At the HSE06 hybrid DFT level, intermetallic Nb6IrAu (No. 200) shows a density of states within about 0.4 eV of the Fermi level of 0.699 states/eV per atom, a shear modulus (Hill average) of 99.25 GPa, a Young's modulus (Hill average) of 259.1 GPa, an elastic constant C11 of 428.5 GPa, an elastic constant C12 of 118.5 GPa and an elastic constant C44 of 73.05 GPa.